| Compound | Space group | Case | Functional | Lattice thermal conductivity within one 100 nm grain (a) [W/(m K)] | Lattice thermal conductivity within one 100 nm grain (b) [W/(m K)] | Lattice thermal conductivity within one 100 nm grain (c) [W/(m K)] |
|---|---|---|---|---|---|---|
| tetragonal NaMnAs | P4/nmm, No. 129 | temperature: 600 K | r²SCAN | 2.2 | 2.2 | 0.91 |
| tetragonal MgZn₃S₄ | I-42m, No. 121 | temperature: 300 K | r²SCAN | 6.4 | 6.4 | 5.8 |
| tetragonal CuMg₂GaS₄ | I-42m, No. 121 | temperature: 300 K | r²SCAN | 3.7 | 3.7 | 2.6 |
| Y2GeO5 | P21/c | at 300 K | r²SCAN | 2.3 | 3.7 | 3.2 |